Computed values

| compound | symmetry | system | method | remark | result | experimental value |
|---|---|---|---|---|---|---|
| WMoS2Se2 | - | 2D sheet, +3.2% equibiaxial in-plane strain | HSE06 | doubtful | E_vac − E_CBM 4.15 eV | - |
| monoclinic BaPCl | Cc, No. 9 | (001) in-plane biaxial strain of -3%, no out-of-plane cell relaxation | r2SCAN | - | energy difference ΔE with respect to the unstrained lattice 14.45 meV/atom; avg. in-plane stress (+ = tension) -2.465 GPa | - |
| SnZnSSe | P4/mmm | - | PBEsol | - | mean density of states in a window of roughly ±0.2 eV centred on EF 0.229 states/eV per atom; average Fermi velocity 8.307 10⁵ m/s | - |
| CuAl2 | I4/mmm | +2.4% biaxial strain in the (001) plane | r2SCAN | - | unit-cell parameter a 2.810 angstrom; length of lattice vector c 11.06 angstrom; ρ 4.468 g/cc; mean nearest-neighbour (NN) spacing 2.614 angstrom; minimum first-shell coordination distance d_min of Al 2.614 angstrom; first-shell Al bond distance (max.) 2.915 angstrom | unstrained CuAl2 (I4/mcm): density = 4.35 g/cm³; unstrained CuAl2 (θ' (tetragonal), I4/mmm): a = 4.04 Å |